| Formula | Space group | System | Theory | Remark | Electron affinity (EA) [eV] |
|---|---|---|---|---|---|
| MoCu2Br6 | No. 148 | two-dimensional crystal, layer count 2 | HSE06+D3(BJ) | doubtful | 6.26 |
| GaIn2As2Sb(100) slab | No. 119 | t_film = 10.7 Å | HSEsol | - | 4.00 |